Computed values

With PBE0-D3(BJ)//ωB97X-D3(BJ), we obtain for the reaction AlCl3(g) + Si2Cl6(g) → Al(SiCl3)Cl2(g) + SiCl4(g) (remark: not checked against measurements) a H(products) − H(reactants) at 298 K of 54.0 kJ mol⁻¹.
With PBE0-D3(BJ)//ωB97X-D3(BJ), we obtain for the gas-phase protolysis W(CH3O)3Cl2 + CH3OH → W(CH3O)4Cl + HCl (remark: the same calculation in ωB97M-V missed its lab check on transition metals' reaction enthalpies; strong spin-orbit coupling is left out) a H(products) − H(reactants) at 298 K of 22.8 kJ mol⁻¹.
Calculations on the gas-phase protolysis SiHCl3 + CH3SH → SiCl3SCH3 + H2 with r²SCAN-D4//ωB97X-D3(BJ) yield a H(products) − H(reactants) at 298 K of -57.2 kJ mol⁻¹.
With ωB97M-V//ωB97X-D3(BJ), we obtain for the gas-phase protolysis TaCp(CO)4 + PH3 → Ta(PH2)(CO)4 + CpH (remark: this method missed its lab check on transition metals' reaction enthalpies) a H(products) − H(reactants) at 298 K of 229.5 kJ mol⁻¹, a Gibbs free energy of reaction at 100 °C and 1 bar of 218.4 kJ mol⁻¹, a Gibbs free energy of reaction at 200 °C and 1 bar of 215.0 kJ mol⁻¹, a Gibbs free energy of reaction at 300 °C and 1 bar of 211.6 kJ mol⁻¹ and a Gibbs free energy of reaction at 400 °C and 1 bar of 208.2 kJ mol⁻¹.
With PBE0-D3(BJ)//ωB97X-D3(BJ), we obtain for the gas-phase oxidative addition Ir(C2H4)Cp + N2H4 → Ir(C2H4)(NH2)2Cp (remark: the same calculation in ωB97M-V missed its lab check on transition metals' reaction enthalpies) a H(products) − H(reactants) at 298 K of -155.1 kJ mol⁻¹.
Calculations on the gas-phase abstraction Cu(P(CH3)3)Cp + Cl → Cu(P(CH2)(CH3)2)Cp + HCl with PBE0-D3(BJ)//ωB97X-D3(BJ) (remark: the same calculation in ωB97M-V missed its lab check on transition metals' reaction enthalpies) yield a H(products) − H(reactants) at 298 K of -18.2 kJ mol⁻¹.
With PW6B95-D3(BJ)//ωB97X-D3(BJ), we obtain for the gas-phase protolysis Ru(C2H5)Cp(CO)2 + PH3 → Ru(C2H5)(PH2)(CO)2 + CpH (remark: the same calculation in ωB97M-V missed its lab check on transition metals' reaction enthalpies) a H(products) − H(reactants) at 298 K of 162.0 kJ mol⁻¹.
With ωB97M-V//ωB97X-D3(BJ), we obtain for the gas-phase insertion TaH3Cp2 + SiH2 → TaH2(SiH3)Cp2 (remark: this method missed its lab check on transition metals' reaction enthalpies) a H(products) − H(reactants) at 298 K of -261.9 kJ mol⁻¹, a Gibbs free energy of reaction at 100 °C and 1 bar of -203.5 kJ mol⁻¹, a Gibbs free energy of reaction at 200 °C and 1 bar of -187.2 kJ mol⁻¹, a Gibbs free energy of reaction at 300 °C and 1 bar of -171.0 kJ mol⁻¹ and a Gibbs free energy of reaction at 400 °C and 1 bar of -154.7 kJ mol⁻¹.